Simulation summary

Crystal, Space group, System, Method, Remark, Result
Rh3La, R-3m, "ε_[11-20] = -2%, uniaxial", DFT-PBEsol, -, DOS within ~0.4 eV of E_F 0.932 states/eV per atom; energy difference ΔE with respect to the unstrained lattice 1.465 meV per atom; uniaxial stress (tension positive) -2.666 GPa
BST 50/50, P4mm, -, rigid-ion Morse (force field), doubtful, average volume per atom 12.4 Å^3/atom